Calculations on Y2Ti2O5Te2 (I4/mmm) (at 4 GPa) with MACE-MPA-0 (machine-learned potential) yield a mean atomic volume of 16.9 Å3/atom.
With PBE, we obtain for orthorhombic Al₄P₂NSb (Pmm2, #25) a lowest optical phonon frequency at Γ (imaginary shown as negative) of 76.26 cm-1.
With PBEsol, we obtain for orthorhombic KScSTe (Pmm2, #25) a mean atomic volume of 35.9 Å3/atom.
Experimentally, Mg2SiO4 (forsterite, Pnma) has a static permittivity of 6.2 (298 K). Calculations on Mg2SiO4 (Fd-3m) with r2SCAN yield a static k value of 7.5.